Relaxed structures from a DFT study of Cr on Si's site at the 90° Shockley partial in Si (Fd-3m)

They can include metastable forms and reference structures, such as a clean host or a free molecule. Learned potentials proposed many of the starting structures, and made any amorphous part.

The defect in the dipole's cell (CrSi575, charge -1, net moment 3 μB), relaxed in r2SCAN:
576
Lattice="18.8433 -18.9121 -0.0004 21.0148 18.9121 -0.0003 0 0 15.3992" pbc="T T T"
Si 16.447 -13 0.04
Si 23.081 -12.994 0.043
Si 18.663 -12.21 0.035
Si 25.254 -12.16 0.037
Si 11.927 -9.86 0.027
Si 7.475 -6.659 0.048
Si 9.706 -5.79 0.043
Si 30.717 3.354 0.046
Si 30.711 5.775 0.039
Si 32.941 6.65 0.041
Si 26.255 9.055 0
Si 28.496 9.854 0.028
Si 15.148 12.204 0.003
Si 21.751 12.211 0.033
Si 17.331 13.011 0.03
Si 23.967 12.998 0.044
Si 21.005 -16.154 0.096
Si 16.538 -15.361 0.079
Si 9.697 -3.373 0.065
Si 31.764 -2.859 0.099
Si 5.066 -2.749 0.104
Si 35.338 2.742 0.083
Si 8.649 2.898 0.127
Si 4.338 3.566 0.098
Si 17.225 15.363 0.073
Si 23.869 15.358 0.085
Si 19.405 16.163 0.084
Si 37.899 -0.396 0.156
Si 2.481 0.401 0.184
Si 35.614 0.38 0.181
Si 4.739 -0.393 0.256
Si 31.296 -0.584 0.505
Si 9.095 0.62 0.529
Si 11.364 0.63 1.422
Si 29.049 -0.614 1.488
Si 15.749 -0.395 1.692
Si 26.427 -3.592 1.822
Si 13.15 -3.474 1.822
Si 19.895 -3.544 1.835
Si 28.639 -2.901 1.803
Si 15.452 -2.741 1.819
Si 22.128 -2.739 1.832
Si 22.384 -0.387 1.788
Si 18.014 0.395 1.759
Si 24.628 0.409 1.755
Si 18.288 2.746 1.817
Si 24.962 2.753 1.839
Si 11.778 2.913 1.783
Si 20.525 3.549 1.832
Si 13.992 3.6 1.802
Si 14.053 5.939 1.841
Si 15.291 -9.844 1.926
Si 21.944 -9.848 1.918
Si 28.521 -9.798 1.868
Si 17.522 -9.059 1.916
Si 24.14 -9.041 1.909
Si 30.736 -6.787 1.864
Si 17.556 -6.695 1.876
Si 24.161 -6.698 1.872
Si 13.085 -5.856 1.877
Si 19.788 -5.903 1.871
Si 26.366 -5.929 1.852
Si 27.261 3.495 1.852
Si 20.631 5.908 1.867
Si 27.332 5.87 1.893
Si 16.257 6.714 1.859
Si 22.865 6.698 1.879
Si 9.687 6.799 1.861
Si 16.274 9.062 1.892
Si 22.898 9.062 1.916
Si 11.904 9.811 1.867
Si 25.13 9.846 1.929
Si 18.474 9.858 1.91
Si 18.434 12.212 1.947
Si 17.686 -16.148 2.009
Si 19.884 -15.354 2.01
Si 13.087 -13.025 1.972
Si 19.782 -12.998 1.966
Si 15.313 -12.215 1.96
Si 21.98 -12.202 1.961
Si 10.814 -9.03 1.954
Si 10.827 -6.624 1.956
Si 32.912 -5.97 1.951
Si 6.319 -5.888 1.978
Si 32.846 -3.639 2.007
Si 6.246 -3.516 2.015
Si 34.98 -2.758 2.016
Si 8.467 -2.65 2.026
Si 31.95 2.651 2.012
Si 5.439 2.768 2.033
Si 34.172 3.514 2.001
Si 7.568 3.66 2.039
Si 7.508 5.992 1.967
Si 29.596 6.623 1.953
Si 29.609 9.029 1.955
Si 25.106 12.217 1.963
Si 20.633 13.005 1.961
Si 20.527 15.361 2.001
Si 22.726 16.151 2.014
Si 1.395 -0.402 2.092
Si 38.992 0.402 2.074
Si 34.605 -0.411 2.169
Si 5.811 0.421 2.202
Si 8.09 -0.311 2.387
Si 32.322 0.314 2.361
Si 12.378 -0.303 3.418
Si 28.048 0.309 3.48
Si 25.752 -0.397 3.628
Si 14.673 0.408 3.593
Si 29.647 -3.746 3.747
Si 25.423 -2.741 3.738
Si 12.027 -2.646 3.739
Si 19.076 -0.398 3.701
Si 21.327 0.41 3.717
Si 14.999 2.753 3.72
Si 17.221 3.544 3.744
Si 10.774 3.758 3.734
Si 18.637 -9.844 3.846
Si 25.225 -9.825 3.839
Si 14.168 -9.051 3.846
Si 20.852 -9.05 3.838
Si 27.422 -9.049 3.795
Si 14.197 -6.669 3.807
Si 20.884 -6.691 3.8
Si 27.425 -6.73 3.78
Si 29.643 -6.05 3.779
Si 16.451 -5.903 3.796
Si 23.098 -5.888 3.793
Si 16.551 -3.539 3.753
Si 23.202 -3.531 3.757
Si 18.811 -2.751 3.756
Si 28.397 2.656 3.758
Si 21.606 2.761 3.759
Si 23.867 3.55 3.769
Si 17.322 5.903 3.781
Si 23.969 5.913 3.804
Si 10.78 6.063 3.774
Si 12.999 6.742 3.773
Si 19.539 6.7 3.796
Si 26.223 6.681 3.821
Si 13.002 9.062 3.793
Si 19.569 9.058 3.831
Si 15.198 9.84 3.828
Si 21.785 9.85 3.844
Si 21.006 -16.153 3.942
Si 16.553 -15.352 3.929
Si 16.454 -12.992 3.89
Si 23.082 -12.993 3.892
Si 18.669 -12.204 3.885
Si 25.255 -12.159 3.886
Si 11.929 -9.853 3.878
Si 7.475 -6.656 3.898
Si 9.706 -5.789 3.894
Si 9.697 -3.372 3.915
Si 35.356 2.755 3.938
Si 30.73 3.379 3.905
Si 4.338 3.566 3.946
Si 30.717 5.794 3.891
Si 32.949 6.66 3.893
Si 26.253 9.06 3.854
Si 28.495 9.857 3.879
Si 15.167 12.173 3.869
Si 21.751 12.21 3.88
Si 17.341 13.003 3.882
Si 23.967 12.997 3.892
Si 17.24 15.355 3.93
Si 23.87 15.357 3.932
Si 19.418 16.161 3.937
Si 31.777 -2.886 3.955
Si 5.067 -2.75 3.951
Si 37.946 -0.393 4.018
Si 2.484 0.401 4.019
Si 8.648 2.897 3.977
Si 4.74 -0.393 4.096
Si 35.688 0.398 4.065
Si 31.332 -0.609 4.352
Si 9.092 0.618 4.38
Si 29.084 -0.613 5.33
Si 11.362 0.629 5.273
Si 15.745 -0.394 5.547
Si 22.429 -0.386 5.627
Si 18.006 0.398 5.618
Si 24.699 0.401 5.584
Si 11.777 2.911 5.634
Si 28.521 -9.796 5.717
Si 30.738 -6.783 5.715
Si 17.561 -6.691 5.726
Si 24.168 -6.692 5.721
Si 13.085 -5.854 5.728
Si 19.794 -5.9 5.72
Si 26.373 -5.921 5.701
Si 26.439 -3.582 5.668
Si 13.149 -3.473 5.673
Si 19.903 -3.54 5.684
Si 28.656 -2.897 5.653
Si 15.45 -2.74 5.672
Si 22.14 -2.735 5.679
Si 18.285 2.749 5.669
Si 24.979 2.749 5.684
Si 27.28 3.481 5.692
Si 13.991 3.6 5.654
Si 20.522 3.551 5.687
Si 14.052 5.939 5.695
Si 20.629 5.911 5.72
Si 27.341 5.862 5.737
Si 16.258 6.708 5.714
Si 22.863 6.7 5.734
Si 9.686 6.799 5.71
Si 11.904 9.813 5.717
Si 13.093 -13.019 5.822
Si 19.788 -12.993 5.816
Si 15.319 -12.21 5.811
Si 21.985 -12.198 5.811
Si 15.295 -9.84 5.776
Si 21.948 -9.843 5.768
Si 17.527 -9.055 5.766
Si 10.815 -9.027 5.805
Si 24.144 -9.036 5.759
Si 10.827 -6.622 5.807
Si 32.92 -5.981 5.802
Si 6.317 -5.886 5.828
Si 7.507 5.992 5.817
Si 29.599 6.629 5.806
Si 29.61 9.033 5.805
Si 16.279 9.053 5.751
Si 22.896 9.064 5.768
Si 25.128 9.849 5.782
Si 18.477 9.853 5.761
Si 18.441 12.206 5.8
Si 25.104 12.219 5.815
Si 20.639 13.001 5.811
Si 17.699 -16.142 5.86
Si 19.894 -15.349 5.861
Si 32.862 -3.652 5.863
Si 6.243 -3.514 5.865
Si 34.993 -2.761 5.866
Si 8.465 -2.649 5.876
Si 1.428 -0.4 5.939
Si 39.046 0.413 5.922
Si 31.963 2.655 5.859
Si 5.436 2.768 5.883
Si 34.184 3.521 5.853
Si 7.566 3.66 5.889
Si 20.537 15.356 5.853
Si 22.734 16.15 5.864
Si 34.636 -0.411 6.017
Si 5.801 0.42 6.052
Si 8.084 -0.311 6.237
Si 32.355 0.315 6.19
Si 12.374 -0.304 7.27
Si 28.102 0.316 7.355
Si 14.667 0.407 7.444
Si 19.096 -0.398 7.546
Si 25.795 -0.395 7.484
Si 27.424 -9.045 7.644
Si 20.889 -6.688 7.649
Si 27.431 -6.725 7.628
Si 29.649 -6.042 7.63
Si 16.454 -5.901 7.646
Si 23.104 -5.883 7.642
Si 29.664 -3.736 7.6
Si 16.555 -3.538 7.602
Si 23.212 -3.526 7.605
Si 18.817 -2.749 7.605
Si 25.437 -2.736 7.587
Si 12.025 -2.646 7.59
Si 21.359 0.406 7.56
Si 28.416 2.663 7.608
Si 14.997 2.751 7.571
Si 21.615 2.759 7.607
Si 17.219 3.544 7.597
Si 23.879 3.541 7.617
Si 10.773 3.76 7.584
Si 17.322 5.901 7.636
Si 10.78 6.066 7.624
Si 12.997 6.749 7.624
Si 19.538 6.702 7.648
Si 12.999 9.071 7.647
Si 16.461 -12.988 7.741
Si 23.083 -12.992 7.743
Si 18.674 -12.2 7.736
Si 25.255 -12.157 7.736
Si 11.932 -9.851 7.728
Si 18.641 -9.84 7.696
Si 25.228 -9.823 7.689
Si 14.17 -9.049 7.696
Si 20.856 -9.046 7.688
Si 7.473 -6.655 7.748
Si 14.199 -6.667 7.657
Si 9.705 -5.788 7.744
Si 30.724 5.795 7.738
Si 23.974 5.906 7.653
Si 26.229 6.672 7.668
Si 32.954 6.663 7.744
Si 19.569 9.06 7.685
Si 26.255 9.054 7.702
Si 15.197 9.844 7.682
Si 21.784 9.852 7.697
Si 28.494 9.858 7.729
Si 15.166 12.178 7.728
Si 21.751 12.212 7.735
Si 17.345 12.998 7.729
Si 23.967 12.999 7.745
Si 21.005 -16.152 7.796
Si 16.561 -15.347 7.779
Si 9.695 -3.372 7.765
Si 31.801 -2.89 7.804
Si 5.066 -2.749 7.804
Si 37.991 -0.391 7.846
Si 35.369 2.757 7.786
Si 8.647 2.898 7.827
Si 30.747 3.382 7.756
Si 4.339 3.567 7.798
Si 17.249 15.347 7.779
Si 23.869 15.359 7.786
Si 19.425 16.158 7.783
Si 2.48 0.402 7.884
Si 35.758 0.409 7.883
Si 4.738 -0.392 7.955
Si 31.423 -0.603 8.194
Si 9.088 0.619 8.23
Si 11.358 0.629 9.123
Si 29.178 -0.618 9.201
Si 15.747 -0.395 9.392
Si 24.731 0.391 9.445
Si 26.378 -5.917 9.549
Si 26.453 -3.578 9.514
Si 13.15 -3.474 9.523
Si 19.908 -3.539 9.532
Si 28.669 -2.89 9.509
Si 15.45 -2.741 9.52
Si 22.147 -2.735 9.528
Si 22.448 -0.388 9.48
Si 18.011 0.396 9.459
Si 18.288 2.746 9.517
Si 24.989 2.743 9.536
Si 11.775 2.911 9.483
Si 20.525 3.55 9.533
Si 27.288 3.472 9.544
Si 13.99 3.6 9.503
Si 14.052 5.939 9.543
Si 15.296 -9.84 9.625
Si 21.949 -9.843 9.618
Si 28.522 -9.791 9.568
Si 17.527 -9.054 9.615
Si 24.145 -9.034 9.609
Si 30.735 -6.763 9.575
Si 17.562 -6.691 9.575
Si 24.172 -6.689 9.571
Si 13.085 -5.855 9.577
Si 19.795 -5.899 9.569
Si 20.631 5.91 9.568
Si 27.344 5.855 9.588
Si 16.257 6.711 9.565
Si 22.865 6.699 9.58
Si 9.687 6.804 9.561
Si 16.277 9.057 9.605
Si 22.897 9.063 9.617
Si 11.901 9.829 9.571
Si 25.13 9.847 9.63
Si 18.475 9.857 9.614
Si 17.691 -16.145 9.716
Si 19.889 -15.351 9.714
Si 13.098 -13.024 9.671
Si 19.786 -12.995 9.668
Si 15.321 -12.21 9.66
Si 21.983 -12.198 9.662
Si 10.815 -9.028 9.654
Si 10.827 -6.622 9.657
Si 32.917 -5.959 9.657
Si 6.317 -5.887 9.679
Si 32.843 -3.629 9.745
Si 6.244 -3.514 9.717
Si 34.992 -2.768 9.703
Si 8.465 -2.649 9.727
Si 31.984 2.614 9.688
Si 5.438 2.769 9.734
Si 34.184 3.516 9.701
Si 7.567 3.662 9.739
Si 7.509 5.995 9.668
Si 29.6 6.629 9.651
Si 29.61 9.032 9.653
Si 18.437 12.211 9.655
Si 25.105 12.218 9.665
Si 20.636 13.005 9.664
Si 20.532 15.361 9.708
Si 22.729 16.152 9.719
Si 1.408 -0.399 9.804
Si 34.732 -0.408 9.812
Si 39.012 0.406 9.796
Si 5.805 0.421 9.905
Si 32.508 0.284 10.013
Si 8.085 -0.311 10.089
Si 12.376 -0.304 11.118
Si 25.839 -0.422 11.342
Si 28.166 0.288 11.259
Si 14.67 0.407 11.291
Si 25.447 -2.756 11.444
Si 12.026 -2.646 11.439
Si 19.089 -0.399 11.389
Si 21.347 0.406 11.396
Si 14.998 2.751 11.419
Si 17.221 3.543 11.445
Si 10.773 3.761 11.434
Si 18.637 -9.845 11.546
Si 25.232 -9.817 11.539
Si 14.169 -9.051 11.546
Si 20.852 -9.05 11.538
Si 27.428 -9.031 11.494
Si 14.199 -6.67 11.506
Si 20.887 -6.69 11.498
Si 27.438 -6.707 11.481
Si 29.649 -5.989 11.486
Si 16.453 -5.903 11.495
Si 23.103 -5.887 11.492
Si 29.695 -3.668 11.471
Si 16.555 -3.539 11.451
Si 23.215 -3.529 11.455
Si 18.817 -2.751 11.451
Si 28.425 2.653 11.461
Si 21.614 2.758 11.453
Si 23.878 3.543 11.46
Si 17.323 5.9 11.484
Si 23.974 5.907 11.5
Si 10.78 6.066 11.473
Si 12.998 6.747 11.472
Si 19.539 6.701 11.497
Si 26.228 6.673 11.514
Si 12.999 9.068 11.492
Si 19.569 9.06 11.534
Si 15.193 9.851 11.534
Si 21.785 9.851 11.546
Si 21.006 -16.152 11.647
Si 16.545 -15.358 11.633
Si 16.452 -12.997 11.592
Si 23.085 -12.99 11.593
Si 18.667 -12.206 11.587
Si 25.257 -12.152 11.586
Si 11.931 -9.855 11.577
Si 7.475 -6.658 11.598
Si 9.706 -5.789 11.594
Si 9.696 -3.372 11.615
Si 31.779 -2.655 11.599
Si 35.349 2.741 11.641
Si 30.751 3.375 11.582
Si 4.339 3.569 11.649
Si 30.723 5.791 11.579
Si 32.951 6.658 11.59
Si 26.256 9.055 11.55
Si 28.496 9.855 11.579
Si 15.157 12.187 11.58
Si 21.751 12.212 11.584
Si 17.336 13.008 11.584
Si 23.967 12.998 11.595
Si 17.233 15.359 11.632
Si 23.868 15.358 11.637
Si 19.412 16.162 11.64
Si 5.065 -2.749 11.655
Si 37.938 -0.393 11.733
Si 2.479 0.402 11.737
Si 8.648 2.898 11.677
Si 4.737 -0.393 11.806
Cr 30.918 -0.333 11.761
Si 35.675 0.384 11.784
Si 9.092 0.619 12.08
Si 11.362 0.63 12.972
Si 15.748 -0.395 13.241
Si 29.01 -0.594 13.292
Si 22.431 -0.389 13.309
Si 18.01 0.396 13.306
Si 24.702 0.395 13.264
Si 11.777 2.912 13.332
Si 28.521 -9.791 13.415
Si 30.731 -6.771 13.407
Si 17.558 -6.697 13.425
Si 24.157 -6.704 13.423
Si 13.085 -5.856 13.426
Si 19.791 -5.903 13.418
Si 26.359 -5.939 13.406
Si 26.428 -3.61 13.384
Si 13.15 -3.475 13.372
Si 19.904 -3.543 13.38
Si 28.621 -2.886 13.379
Si 15.451 -2.741 13.369
Si 22.142 -2.738 13.374
Si 18.287 2.746 13.366
Si 24.982 2.744 13.378
Si 20.525 3.549 13.381
Si 27.282 3.478 13.388
Si 13.992 3.599 13.352
Si 14.053 5.939 13.391
Si 20.631 5.909 13.417
Si 27.341 5.859 13.434
Si 16.257 6.711 13.413
Si 22.865 6.699 13.428
Si 9.686 6.804 13.409
Si 11.902 9.823 13.413
Si 13.074 -13.048 13.52
Si 19.782 -12.999 13.517
Si 15.303 -12.227 13.51
Si 21.979 -12.204 13.511
Si 15.288 -9.852 13.475
Si 21.943 -9.851 13.468
Si 17.52 -9.062 13.465
Si 10.815 -9.03 13.503
Si 24.137 -9.045 13.459
Si 10.827 -6.624 13.506
Si 6.318 -5.888 13.528
Si 32.89 -5.914 13.485
Si 32.805 -3.564 13.509
Si 31.916 2.592 13.544
Si 34.143 3.482 13.548
Si 7.508 5.994 13.517
Si 29.601 6.619 13.5
Si 29.611 9.026 13.503
Si 16.276 9.056 13.451
Si 22.898 9.063 13.466
Si 25.13 9.846 13.479
Si 18.474 9.858 13.463
Si 18.435 12.213 13.502
Si 25.105 12.218 13.514
Si 20.635 13.004 13.514
Si 17.688 -16.148 13.564
Si 19.886 -15.354 13.563
Si 6.245 -3.515 13.566
Si 34.963 -2.749 13.558
Si 8.466 -2.649 13.576
Si 39.012 0.405 13.647
Si 5.439 2.769 13.584
Si 7.567 3.662 13.589
Si 20.528 15.359 13.557
Si 22.727 16.151 13.568
Si 1.407 -0.401 13.655
Si 34.488 -0.421 13.68
Si 32.111 0.203 13.789
Si 5.806 0.421 13.755
Si 8.087 -0.311 13.938
Si 12.378 -0.304 14.967
Si 27.914 0.337 15.12
Si 14.672 0.407 15.141
Si 19.089 -0.4 15.237
Si 25.674 -0.401 15.222
Si 21.348 0.406 15.243
Si 27.421 -9.051 15.346
Si 20.879 -6.696 15.35
Si 27.424 -6.733 15.331
Si 29.642 -6.053 15.331
Si 16.451 -5.904 15.344
Si 23.092 -5.893 15.343
Si 29.644 -3.751 15.303
Si 16.554 -3.54 15.3
Si 23.192 -3.537 15.31
Si 18.816 -2.752 15.301
Si 25.41 -2.753 15.293
Si 12.027 -2.646 15.288
Si 28.371 2.664 15.327
Si 14.999 2.751 15.268
Si 21.613 2.758 15.302
Si 17.222 3.542 15.294
Si 23.875 3.544 15.308
Si 10.775 3.761 15.283
Si 17.323 5.9 15.332
Si 23.973 5.908 15.348
Si 10.78 6.067 15.322
Si 12.999 6.748 15.32
Si 19.539 6.7 15.346
Si 12.999 9.069 15.338
Si 18.633 -9.849 15.395
Si 25.224 -9.827 15.389
Si 14.165 -9.055 15.395
Si 20.848 -9.054 15.387
Si 14.197 -6.672 15.355
Si 26.227 6.674 15.363
Si 19.569 9.059 15.382
Si 15.189 9.862 15.371
Si 21.785 9.851 15.395
